{"formula": "Sc4CoNi2", "sg": "R-3m", "xc": "DFT-r2SCAN", "bulk modulus B0 [GPa]": 89}
{"formula": "BiSb3Te6", "sg": "R-3m", "xc": "r2SCAN+rVV10", "bulk modulus B0 [GPa]": 30, "measured": "Bi0.5Sb1.5Te3 (alloy, R-3m): bulk modulus 43.7 GPa (initial sample before powdering, 4 mass% excess Te, ultrasonic)"}
{"formula": "Ba3LaAu4", "sg": "P4/mmm", "xc": "DFT-r2SCAN", "bulk modulus B0 [GPa]": 43}
{"formula": "Ta2Cr", "sg": "I4/mmm", "xc": "DFT-r2SCAN", "bulk modulus B0 [GPa]": 210}
{"formula": "W₂Fe₃P (tungsten iron phosphide)", "sg": "P6₃/mmc", "xc": "DFT-r2SCAN", "bulk modulus B0 [GPa]": 239}
{"formula": "ZnInMoO4", "sg": "Imma", "xc": "r2SCAN+U", "bulk modulus B0 [GPa]": 162}
{"formula": "Hf2IrGa", "sg": "P21/m", "xc": "DFT-r2SCAN", "bulk modulus B0 [GPa]": 152}
{"formula": "Ti₄CAs₂N", "sg": "P3̄m1", "xc": "DFT-r2SCAN", "bulk modulus B0 [GPa]": 187}
{"formula": "intermetallic Y₂ZnIn₃", "sg": "Pmm2", "xc": "DFT-r2SCAN", "bulk modulus B0 [GPa]": 68}
{"formula": "Ba3Ag2In9", "sg": "Immm", "xc": "DFT-r2SCAN", "bulk modulus B0 [GPa]": 42}
{"formula": "Ti2Pd3Zn", "sg": "P4mm", "xc": "DFT-r2SCAN", "bulk modulus B0 [GPa]": 166}
{"formula": "intermetallic Y₂Pt₂Ga", "sg": "Immm", "xc": "DFT-r2SCAN", "bulk modulus B0 [GPa]": 123}
{"formula": "C₆H₃B₃F₉K₃", "sg": "P1̄", "xc": "r2SCAN+rVV10", "bulk modulus B0 [GPa]": 22}
{"formula": "intermetallic Ba₂PdAuIn₄", "sg": "Amm2", "xc": "DFT-r2SCAN", "bulk modulus B0 [GPa]": 45}
{"formula": "Bi3MgZn2O8", "sg": "P-1", "xc": "DFT-r2SCAN", "bulk modulus B0 [GPa]": 77}
{"formula": "LaY₃S₆ (lanthanum yttrium sulfide)", "sg": "P2₁/m", "xc": "DFT-r2SCAN", "bulk modulus B0 [GPa]": 75}